When a (30-31) slab of delta3-molybdenum mononitride is calculated with r2SCAN, the surface energy is 2.48 J m⁻².

When Mo3Na2Te3O16 in No. 5 is calculated with r2SCAN, the net magnetization is 0.00 μB/atom.